r2SCANh run on Li3Mo4O5N3 in Cmc21 finished: volume = 9.7 Å³ per atom
r2SCAN+rVV10 run on CuP (copper phosphide) in P21/c, spin-restricted finished: volume = 14.2 Å³ per atom
r2SCAN run on NbAuSn2 intermetallic in P-1 finished: volume = 21.6 Å³ per atom
r2SCAN run on Cu2RuO4 (copper ruthenium oxide) in P-1 finished: volume = 10.2 Å³ per atom
r2SCAN+rVV10 run on Mg5CBi2 in I-4m2 finished: volume = 22.1 Å³ per atom
r2SCAN+rVV10 run on Rh2Pd3Bi4 intermetallic in C2/m finished: volume = 20.7 Å³ per atom
r2SCAN+rVV10 run on GeMo2O7 in P21/c finished: volume = 10.7 Å³ per atom
r2SCAN run on Ti2MnFeRuCu in P4/nmm finished: volume = 13.8 Å³ per atom